Computed values

We ran DFT-r2SCAN on an O atom (bonded to 2 In and 1 Ga; 3.92 Å from the defect) at an O vacancy holding two H (charge +2; as one H on metal and a hydroxyl; the missing O was bonded to 3 In and 1 Zn; nearest metals In at 2.1 Å, In at 2.1 Å, In at 2.6 Å, Zn at 2.7 Å and Ga at 3.2 Å) in non-crystalline InGaZnO4 formed by cooling at 3 kelvin per picosecond (remark: such values missed their lab check; a learned potential made the glass) and found that its quadrupole coupling C_Q of ¹⁷O is 5.83 MHz and its field-gradient asymmetry η is 0.73.